DFT results

When monoclinic SiGe₂S₆ (#5) is calculated with r2SCAN, the CBM effective mass is 0.55 m0.
When trigonal Al₆P₂NAs₃ (#157) is calculated with r2SCAN (remark: doubtful), the CBM effective mass is 0.20 m0.
We ran optB88-vdW on orthorhombic ordered Sc₀.₄In₀.₄Al₀.₂N (#44) and found that its CBM effective mass is 0.39 m0.
We ran PBE on orthorhombic titanium tin oxide (Ti₂SnO₆) (#21) and found that its CBM effective mass is 1.57 m0.